formula  symmetry  case  method  calculated bandgap [eV]
Ti3FeIr2  P4/mmm  (101) surface, 14.0 Å film  HSE  0.00
BaPd2Ag4(100) slab  I4/mmm  t_film = 7.0 Å  SG4  0.00